First-principles data

With MS-B86bl, we obtain for an yttrium substitutional on lanthanum (YLa) in LaCo2BP (space group I4mm, No. 107) (substituted fraction x = 1/5) (remark: doubtful: it includes the strain energy of another functional's geometry) a ΔE_sub of 0.0 eV.

Calculations on NbWV2S8 (niobium tungsten vanadium sulfide) (space group P3m1, No. 156) with r2SCAN+D3(BJ) yield a lattice parameter a of 3.214 Å and a lattice constant c of 24.31 Å.

Calculations on Ti6CoSe2 (space group P-62m) with DFT-r2SCAN yield an average DOS within approximately ±0.2 eV of the Fermi level of 0.642 states/eV per atom.

With rMS-RPBEl, we obtain for intermetallic Co4PtNi15 (space group P4/mmm, No. 123) (remark: doubtful: it includes the strain energy of another functional's geometry) an E_f of 0.0 eV atom⁻¹.

With mBEEF, we obtain for a neutral platinum antisite on the silicon site (PtSi) (6-fold site) in MgScPt4Si2 (magnesium scandium platinum silicide) (space group Amm2, No. 38) (cell size N_atoms = 24) an average DOS within approximately ±0.4 eV of the Fermi level of 0.379 states/eV per atom.

Calculations on the (001) surface of FePt2 (space group I4/mmm) (17.0 Å film) with DFT-PBEsol yield a surface formation energy of 1.9 J m-2.

With DFT-HSE06, we obtain for intermetallic TiNbAl2 (space group P4/mmm, No. 123) a theoretical band-gap energy of 0.0 eV.

With r2SCANh, we obtain for NaMg15C24 (sodium magnesium carbide) (space group Cm, No. 8) (remark: doubtful: the k-mesh, or the interpolation on it, may be too coarse) a highest spin moment of any atom of 0.028 Bohr magnetons.

With HISS, we obtain for intermetallic TiCu3 (space group P6_3/mmc, No. 194) a theoretical band-gap energy of 0.0 eV.

With DFT (LDA), we obtain for the (111) surface of CrRh3 (space group Pm-3m) (6.5 Å film) an average DOS within approximately ±0.2 eV of the Fermi level of 1.312 states/eV per atom, a spin polarization near the Fermi level of 1.70 % and a highest spin moment of any atom of 1.244 Bohr magnetons.

With DFT-r2SCAN, we obtain for a phosphorus substitutional on oxygen (PO) (site 2 of 2) in Ba2Ir3O9 (barium iridium oxide) (space group I23, No. 197) (substituted fraction x = 1/18) an average DOS within approximately ±0.4 eV of the Fermi level of 0.471 states/eV per atom.

Calculations on Sc3Ni7P4 (space group C2/m) with optB88-vdW yield an average DOS within approximately ±0.4 eV of the Fermi level of 0.609 states/eV per atom.

With DD-r2SCANH, we obtain for a lead substitutional on silver (PbAg) (5-fold site) in Ag2Cr2O7 (silver chromium oxide) (space group P-1, No. 2) (substituted fraction x = 1/8) a theoretical energy of the lowest unoccupied state relative to the highest occupied state of 1.912 eV, a total spin magnetic moment of the cell of 1 Bohr magnetons and a highest spin moment of any atom of 0.871 Bohr magnetons.

With r2SCAN+D3(BJ)+SOC, we obtain for a neutral magnesium antisite on the zinc site (MgZn) in intermetallic Sr3Mg9Zn2 (space group Immm, No. 71) (cell size N_atoms = 42) an average DOS within approximately ±0.4 eV of the Fermi level of 0.548 states/eV per atom.

Calculations on a neutral antimony monovacancy (VSb) (site 1 of 4) in In5AsSb4 (space group Cm, No. 8) (cell size N_atoms = 30) with DFT-HSE06 yield a theoretical widest gap in the density of states around EF of 0.363 eV and a theoretical energy of the lowest unoccupied state relative to the highest occupied state of 0.000 eV.

With optB88-vdW, we obtain for neutral lithium in an interstitial position (Li_i) in CaSnN2 (calcium tin nitride) (space group R-3m, No. 166) (28 atoms per supercell, pure elements as reference) (remark: doubtful: it includes the strain energy of another functional's geometry) an energy of formation of 3.0 eV.

With DFT-HSE06, we obtain for neutral hydrogen in an interstitial position (H_i) in Mg2OS (space group Pmmn, No. 59) (cell size N_atoms = 32) a theoretical widest gap in the density of states around EF of 4.045 eV and a theoretical energy of the lowest unoccupied state relative to the highest occupied state of 0.000 eV.

With DFT-PBEsol, we obtain for a tantalum substitutional on tin (TaSn) in stannite-type Cu2HgSnSe4 (substituted fraction x = 1/4) a ΔE_sub of 0.2 eV.

With PET-MAD-S 1.6 (machine-learned potential), we obtain for an intermetallic Zr3Ir2AuAl3(10-10) slab (space group P-62m, No. 189) (slab thickness = 18.9 Å) a surface formation energy of 2.2 J m-2.

Calculations on MnVSb2O8 (space group Cmmm, No. 65) with DFT-HSE06 (remark: doubtful: it includes the strain energy of another functional's geometry) yield an E_f of -1.8 eV atom⁻¹.

Calculations on neutral hydrogen in an interstitial position (H_i) in Sc3SiS2 (space group Immm, No. 71) (cell size N_atoms = 30) with DFT-r2SCAN yield a maximum displacement of a host atom from its unrelaxed position of 0.115 Å.

Calculations on the (110) surface of Ti3PdNi2 (space group P4/mmm) (7.9 Å film) with DFT-r2SCAN yield an E_vac − EF of 4.1 eV.

Calculations on a (11-20) film of AuBi2As (gold bismuth arsenide) (~10 Å thick, indexed on the ordered crystal's axes, outermost Au replaced by Ni) with DFT-PBEsol yield a ⟨dNN⟩ of 2.727 Å, a thickness between the outermost atoms of 8.232 Å and a minimum distance d_min from a substitution site to any atom in the rest of the slab of 2.570 Å.

Calculations on InAlPAs (space group Cm, No. 8) with DFT-r2SCAN yield a theoretical widest gap in the density of states around EF of 1.569 eV and a theoretical energy of the lowest unoccupied state relative to the highest occupied state of 1.569 eV.

With DFT-HSE06, we obtain for Mg substituting for In in ZrIn6 (space group Fm-3m) (1 in 24) an average DOS within approximately ±0.4 eV of the Fermi level of 0.452 states/eV per atom.

With DFT-HSE06, we obtain for a vanadium substitutional on palladium in delta-Pd2Al3 (substituted fraction x = 1/18) a ΔE_sub of 2.5 eV.

With BEEF-vdW, we obtain for a sheet of Mo3Re2S10 (space group Cm) (2 layers) an ionization potential of 4.7 eV.

With optPBE-vdW, we obtain for a neutral vanadium monovacancy (v_V) in a sheet of VSe2 (vanadium selenide) (cell size N_atoms = 36) an E_vac − EF of 5.2 eV.

Calculations on Cs2SnBrI3 (space group Immm) with DFT-r2SCAN yield a theoretical widest gap in the density of states around EF of 1.155 eV and a theoretical energy of the lowest unoccupied state relative to the highest occupied state of 1.155 eV.

With mBEEF, we obtain for neutral boron in an interstitial position (B_i) in intermetallic La2Au7Al3 (space group P2/m, No. 10) (cell size N_atoms = 24) an average DOS within approximately ±0.4 eV of the Fermi level of 0.394 states/eV per atom.

With DFT-PBEsol, we obtain for CoNi3GeSi3 (space group R3, No. 146) a theoretical band-gap energy of 0.0 eV.

Calculations on the (10-10) surface of Sc6PtSe2 (scandium platinum selenide) (space group P-62m, No. 189) (slab thickness = 19.4 Å) with MS-B86bl yield an E_vac − EF of 3.1 eV.